DFT results

Within r²SCAN, a polar-face SiO2/4H-SiC structure with one Si atom near the interface replaced by C (4H-SiC(000-1)/SiO2, C face, interface 2, 6.4 Å inside the SiC, site coordination 4 C) (remark: one site in one model; shallow levels aren't counted) is found to have a stable charge state across the 4H-SiC band gap of 0.00 e.